Computed values

We ran DFT-LDA on InB2P2Sb in P3m1 and found that its average DOS within approximately ±0.2 eV of the Fermi level is 0.167 states/eV per atom.